Calculations on silver in an interstitial position in ordered Cd₀.₂₅Zn₀.₇₅Se (P4̄3m) with r2SCAN meta-GGA yield a volume that one added Ag atom takes up of 22.9 Å³ and a change of the cell's net moment with one Ag atom added of 0.00 μB.

With the study of a defect (r2SCAN+rVV10, against HSE06's band edges), we obtain for Ag on Cd's site in HgCd2Se3 (Cc) a defect's formation energy in mid-gap, under the growth that favours it of 0.67 eV and a defect's formation energy in mid-gap on its cheapest site, under the growth that favours it of 0.67 eV.

With r2SCAN0, we obtain for Ba₃Mg₈Cd(PO₄)₈ (P3̄) a magnetic moment of 0.00 μB per atom.

With r2SCAN meta-GGA, we obtain for dinickel trioxide (Ni₂O₃) (R3̄c) a density of 6.17 g/cm³, a cohesive energy of 4.63 eV/atom and a states at Fermi level of 0.32 per eV per atom. When Ni2O3 (phase not stated) is measured, the density is 4.84 g/cm³.